Simulation summary

Task: estimate the HLE17 result for tetragonal Cs2Ag2SeTe (P4mm, No. 99).
Answer: calculated smallest direct gap 1.897 eV

Task: estimate the r2SCAN+SOC result for tetragonal La2ZnGa3Al4 (P-4m2, No. 115).
Answer: formation energy -0.52 eV per atom

Task: estimate the PBEsol+D3 result for monoclinic Na2Ga2OSe3 (C2, No. 5) (-0.5% uniaxial strain along [010]).
Answer: calculated band gap 1.66 eV

Q: What does vdW-DF-C09 give for Ba2Cd2Au4ZnAg (C222)?
A: The density of states within about 0.4 eV of the Fermi level is 0.402 states/eV per atom.

Task: estimate the DFT-r2SCAN result for HfNbN (Cmmm).
Answer: density 10.91 g/cm³, mean distance to the nearest neighbour 2.156 Å, lattice constant a 7.257 Å, lattice constant b 7.508 Å, lattice constant c 3.188 Å and mean distance from the Nb site to its 3 nearest neighbours 2.169 Å

Q: What does DFT-r2SCAN give for hexagonal Cu3Sn (P63/mmc, No. 194) (-1% biaxial strain in the (0001) plane)?
A: The mean in-plane stress, positive in tension is -1.834 GPa.

Task: estimate the DFT-r2SCAN result for monoclinic Zr4AuIn (P2/m, No. 10).
Answer: lattice constant a 4.359 Å, lattice constant b 4.365 Å, lattice constant c 7.150 Å, density 8.674 g/cm³, mean distance to the nearest neighbour 3.083 Å and mean distance from Au to its 12 nearest neighbours 3.112 Å

Q: What does GFN1-xTB (tight binding) give for rhombohedral In2Ga3Al2P7 (R3m, No. 160)?
A: The volume is 23.0 Å³ per atom.

Q: What does PET-OMat-S (machine-learned potential) give for cubic TiIrZnAl (F-43m, No. 216) (-2% uniaxial strain along [111])?
A: The volume is 14.5 Å³ per atom.

Task: estimate the r2SCAN+D3(BJ)-ATM result for cubic Li6AsO5I (F-43m, No. 216).
Answer: static dielectric constant 7.8

Q: What does HISS+SOC give for trigonal CaSiTeO6 (P312, No. 149)?
A: The calculated band gap is 6.51 eV.

Task: estimate the DFT-PBEsol result for orthorhombic Cs2Pt3Te4 (Fmmm, No. 69).
Answer: lowest optical phonon at the zone centre (negative if imaginary) 36.53 cm⁻¹

Task: estimate the DFT-r2SCAN result for hexagonal SrPt3Tl2 (P6/mmm, No. 191).
Answer: lowest optical phonon at the zone centre (negative if imaginary) -55.73 cm⁻¹

Q: What does DFT-r2SCAN give for rhombohedral Sc2InAl2N5 (R-3m, No. 166) (-2.4% biaxial strain in the (0001) plane) (remark: without LO-TO splitting)?
A: The highest zone-center phonon frequency is 768 cm⁻¹.

Task: estimate the PET-OMat-S (machine-learned potential) result for rhombohedral BeMg3Se4 (R3m, No. 160).
Answer: volume 24.5 Å³ per atom

Task: estimate the DFT-r2SCAN result for rhombohedral Be3Zn2S5 (R3m, No. 160).
Answer: hole mass (harmonic mean over directions) 0.587 m_e